DFT results

PBEsol on HSE06 geometries run on C [Fd-3m], Co on C's site, charge -2, spin 3/2, about Td symmetry, nucleus: C with 4 C at 1.54 Å, 3.56 Å from the atom with the most spin, mean of 6 alike finished: A_iso(¹³C) = -0.33 MHz, dipolar part of the ¹³C hyperfine interaction, (A∥ − A_iso)/2 = 0.34 MHz, Voronoi atomic spin population ρ = 0.000 electrons
PBEsol on HSE06 geometries run on 4H-SiC [P63mc], vanadium (V, which isn't a vacancy) on Si's site, 4H polytype, charge -1, spin 1, on the quasi-cubic site of Si, about C3v symmetry, nucleus: C with 3 Si at 1.85 Å and 1 V at 2.06 Å, 2.06 Å from the atom with the most spin finished: A_iso(¹³C) = -12.3 MHz, dipolar part of the ¹³C hyperfine interaction, (A∥ − A_iso)/2 = 0.50 MHz, Voronoi atomic spin population ρ = 0.009 electrons